Calculated properties

formula; system; functional; remark; thermochemical threshold energy at 0 K [eV]
CH2C + N⁺ + 2e⁻ channel in the electron ionization of gas-phase CH2CN; parent molecule: cyanomethyl radical; B2GP-PLYP-D3(BJ)//ωB97X-D3(BJ); not checked against measurements; 20.97
F-atom loss on electron ionization of gaseous IrF(CO)2 (products: Ir(CO)2⁺ + F + 2 e⁻); -; PBE0-D3(BJ)//ωB97X-D3(BJ); "not checked against measurements; a ground state's spin is unsure"; 13.13
the gas-phase dissociative ionization e⁻ + OsOF → OsO + F⁺ + 2 e⁻; -; B2GP-PLYP-D3(BJ)//ωB97X-D3(BJ); "not checked against measurements; a ground state's spin is unsure; lacks the spin-orbit correction"; 23.02
the gas-phase dissociative electron attachment e⁻ + C2H3Cl → CHCl + CH2⁻; parent molecule: chloroethylene; CCSD(T)//ωB97X-D3(BJ); "not checked against measurements; a ground state's spin is unsure; spin-contaminated"; 6.40
dissociation of an isolated HfCl2Br2 molecule into HfClBr2 and Cl⁻ upon capture of a free electron; -; r²SCAN-D4//ωB97X-D3(BJ); not checked against measurements; 1.67
gas-phase dissociative electron attachment e⁻ + SeHPh → SePh + H⁻; -; B2GP-PLYP-D3(BJ)//ωB97X-D3(BJ); not checked against measurements; 2.49
electron-impact fragmentation of GeH3Cl gas into the cation GeH2Cl⁺ and the atomic anion H⁻; -; r²SCAN-D4//ωB97X-D3(BJ); not checked against measurements; 10.81
gas-phase ion-pair formation e⁻ + InMe2(SiMe3) → InMe2⁻ + SiMe3⁺ + e⁻; -; B2GP-PLYP-D3(BJ)//ωB97X-D3(BJ); not checked against measurements; 7.59
gas-phase dissociative electron attachment e⁻ + TiF(NMe2) → Ti(NMe2)⁻ + F; -; PBE0-D3(BJ)//ωB97X-D3(BJ); not checked against measurements; 5.81
dissociation of an isolated IrClBr molecule into IrCl and Br⁻ upon capture of a free electron; -; B2GP-PLYP-D3(BJ)//ωB97X-D3(BJ); not checked against measurements; 0.19
RhOBr + Br⁺ + 2e⁻ channel in the electron ionization of gas-phase RhOBr2; -; r²SCAN-D4//ωB97X-D3(BJ); not checked against measurements; 14.60
the gas-phase ion-pair formation e⁻ + Y(SH)3 → Y(SH)2⁺ + SH⁻ + e⁻; -; PBE0-D3(BJ)//ωB97X-D3(BJ); not checked against measurements; 8.01
gas-phase dissociative ionization e⁻ + Ir(acac)(cod) → Ir(acac) + cod⁺ + 2 e⁻; acac: acetylacetonato, cod: 1,5-cyclooctadiene; ωB97M-V//ωB97X-D3(BJ); not checked against measurements; 13.57
the gas-phase dissociative ionization e⁻ + GeCl2(OH2) → GeCl2⁺ + H2O + 2 e⁻; -; CCSD(T)//ωB97X-D3(BJ); not checked against measurements; 10.65
the gas-phase dissociative ionization e⁻ + TaEtCl → TaCl⁺ + C2H5 + 2 e⁻; -; r²SCAN-D4//ωB97X-D3(BJ); "not checked against measurements; a ground state's spin is unsure"; 10.50
gas-phase dissociative ionization e⁻ + GaMe3(OH2) → GaMe3 + H2O⁺ + 2 e⁻; -; PBE0-D3(BJ)//ωB97X-D3(BJ); not checked against measurements; 12.76
O-atom loss on electron ionization of gaseous SOF3 (products: SF3⁺ + O + 2 e⁻); -; ωB97M-V//ωB97X-D3(BJ); not checked against measurements; 12.23
gas-phase dissociative electron attachment e⁻ + Te(NH2)(NEtMe) → Te(NH2)⁻ + NEtMe; -; B2GP-PLYP-D3(BJ)//ωB97X-D3(BJ); not checked against measurements; 0.34
CHF2CF + F⁺ + 2e⁻ channel in the electron ionization of gas-phase CHF2CF2; parent molecule: 1,1,2,2-tetrafluoroethyl radical; r²SCAN-D4//ωB97X-D3(BJ); not checked against measurements; 22.67
gas-phase dissociative ionization e⁻ + SiF3(OMe) → SiF2(OMe)⁺ + F + 2 e⁻; -; CCSD(T)//ωB97X-D3(BJ); not checked against measurements; 14.93
gas-phase dissociative electron attachment e⁻ + SnHEt2 → SnHEt⁻ + C2H5; -; r²SCAN-D4//ωB97X-D3(BJ); not checked against measurements; 0.33
gas-phase dissociative ionization e⁻ + AlH2(NEtMe) → AlH(NEtMe)⁺ + H + 2 e⁻; -; r²SCAN-D4//ωB97X-D3(BJ); not checked against measurements; 9.78
gas-phase dissociative ionization e⁻ + ZnMe(nPr) → ZnMe⁺ + nPr + 2 e⁻; -; PBE0-D3(BJ)//ωB97X-D3(BJ); not checked against measurements; 10.08
gas-phase dissociative electron attachment e⁻ + As(vinyl) → As + C2H3⁻; -; ωB97M-V//ωB97X-D3(BJ); not checked against measurements; 2.18